First-principles data

With r2SCAN0, we obtain for Zr₂Te₃SeCl₄ (Cm, monoclinic) (+1.5% [100]/[010] shear strain) a computed minimum direct energy gap of 2.417 eV, an energy difference ΔE with respect to the unstrained lattice of 0.555 meV per atom and a τ of 0.386 GPa.

With PET-OMat-S (machine-learned potential), we obtain for BaAu₂In (R3̄m, rhombohedral) (remark: without LO-TO splitting) a maximum zone-center phonon frequency (no LO-TO splitting) of 133 1/cm.

Calculations on Sr₃Mg₂CoO₆ (C2, monoclinic) with r2SCAN meta-GGA yield a density ρ of 4.239 g/cm^3, a mean nearest-neighbour (NN) spacing of 2.060 angstrom, a unit-cell edge length a of 9.823 angstrom, a cell length b of 5.685 angstrom, a c-axis lattice parameter of 6.543 angstrom and an angle β between the conventional lattice vectors a and c of 90.02 °.

Calculations on HfNb₂Si₆ (C222, orthorhombic) with PET-OMat-S (machine-learned potential) yield a mean atomic volume of 15.2 Å³/atom.

With DFT (PBEsol), we obtain for WRu₂Ag (Cmcm, orthorhombic) (remark: without LO-TO splitting) a maximum zone-center phonon frequency (no LO-TO splitting) of 247 1/cm.

With LDA+SOC, we obtain for Mg₆LaTi (P4/mmm, tetragonal) (remark: not the ground state) a total magnetic moment per atom of 0.00 Bohr magnetons per atom.

Calculations on double perovskite CaHe₂ZrF₆ with DFT (PBEsol) yield a bulk modulus K of 59 GPa.

Calculations on BeZn₃Se₂Te₂ (Pmm2, orthorhombic) with DFT (PBEsol) (remark: without LO-TO splitting) yield a maximum zone-center phonon frequency (no LO-TO splitting) of 477 1/cm.

With r2SCAN+D4, we obtain for ZnPSeS₂ (C2/m, monoclinic) a conduction-band effective mass of 0.27 m_0.

Calculations on CaMgSbCl (R3̄m, rhombohedral) with HSE06+D3 yield a density ρ of 3.425 g/cm^3, a mean nearest-neighbour (NN) spacing of 2.835 angstrom, a unit-cell edge length a of 4.608 angstrom, a c-axis lattice parameter of 35.05 angstrom and a ⟨d_NN⟩ (Sb site, 7-fold coordination) of 3.028 angstrom.

With HSE06 hybrid DFT, we obtain for Au₂InSi₃ (P4̄m2, tetragonal) a computed band gap E_g of 0.00 eV.

With MS-B86bl, we obtain for Zr₃Pt₂ (P3̄m1, trigonal) a DOS near E_F (about ±0.2 eV) of 1.068 states/eV per atom.

Calculations on GaAl₄N₅ (Imm2, orthorhombic) with r2SCAN meta-GGA (remark: doubtful) yield a conduction-band effective mass of 0.38 m_0.

With DFT (PBEsol), we obtain for SiGe (Pnnm) a mean atomic volume of 21.2 Å³/atom.

With rigid-ion Morse (force field), we obtain for Mg6GeO8 (Fm-3m) (-4.5% biaxial strain in the (001) plane) an energy difference ΔE with respect to the unstrained lattice of 40.58 meV per atom and a mean biaxial stress (tension positive) of -15.71 GPa.

With vdW-DF3-opt2, we obtain for Sc₃N₂ (R3̄m, rhombohedral) (remark: doubtful: it includes the strain energy of another functional's geometry) a heat of formation of -1.74 eV per atom.

With PBEsol+DMFT, we obtain for Hf₃NbNi₂ (Fmm2, orthorhombic) a largest screened d-shell local moment in the paramagnetic phase of 0.113 Bohr magnetons, a maximum equal-time d-shell moment of 1.772 Bohr magnetons and a m*/m_band of 1.079.

Calculations on Sc2SiGe (Amm2) with HSE06 hybrid DFT yield a computed band gap E_g of 0.00 eV.

With DFT (PBEsol), we obtain for Ga2AlAsSb2 (Imm2) a polycrystalline longitudinal sound velocity of 4.510 km s⁻¹, a transverse sound velocity v_t of the polycrystalline aggregate of 2.585 km s⁻¹ and a Debye temperature Θ_D from the average sound velocity of 286.4 K.

Calculations on Cu2CoCrO4 (C2/m) (-1.2% biaxial strain in the (001) plane) with DFT (PBEsol) yield a mean atomic volume of 9.9 Å³/atom.

Calculations on PbCd₅Se₆ (C2/m, monoclinic) with HSE03 yield a computed band gap E_g of 0.47 eV.

Calculations on TlScF₆ (R3̄, rhombohedral) (uniaxial strain ∥ [0001]: +3.6%) with r2SCAN meta-GGA (remark: doubtful: two programs disagree under PBEsol) yield a unit-cell edge length a of 5.229 angstrom, a c-axis lattice parameter of 15.25 angstrom and an average transverse strain of -2.596 %.

With r2SCAN meta-GGA, we obtain for MgGeP₂O₈ (C2/m, monoclinic) a conduction-band effective mass of 0.58 m_0.

With r2SCAN meta-GGA, we obtain for Sc₅Ga₃N₈ (R3̄m, rhombohedral) a heat of formation of -1.41 eV per atom.

With DFT (PBEsol), we obtain for HfIr₅Al₄ (P4/mmm, tetragonal) (remark: without LO-TO splitting) a maximum zone-center phonon frequency (no LO-TO splitting) of 438 1/cm.

With r2SCAN meta-GGA, we obtain for MgWO₄ (magnesium wolframate) (P2₁/c, monoclinic) a lowest zone-centre optic mode frequency (negative when imaginary) of 11.65 1/cm.

With MACE-MPA-0 (machine-learned potential), we obtain for Hf6Sc2In (Immm) a bulk modulus K of 92 GPa.

With HSE06 hybrid DFT, we obtain for MoPt₂ (Immm, orthorhombic) (remark: without LO-TO splitting) a maximum zone-center phonon frequency (no LO-TO splitting) of 188 1/cm.

With r2SCAN+rVV10, we obtain for tetragonal scheelite bismuth vanadium tetraoxide ((110) plane strained biaxially by +1.5%) an energy difference ΔE with respect to the unstrained lattice of 3.743 meV per atom and a mean biaxial stress (tension positive) of 3.118 GPa.

With DFT (PBEsol), we obtain for AlBAsSb (Pmm2, orthorhombic) (uniaxial strain ∥ [001]: +3%) a mean atomic volume of 20.7 Å³/atom.

Calculations on POFCl2 (P21/c) (at 4 GPa) with rVV10 yield a computed minimum direct energy gap of 4.957 eV.

Calculations on SnGe4Pb (Imm2) (at 3 GPa) with HISS yield a computed band gap E_g of 0.00 eV.